First-principles data

Compound; Space group; Method; Calculated smallest direct gap [eV]
ZrSi2O6; C222; DFT (PBEsol); 5.288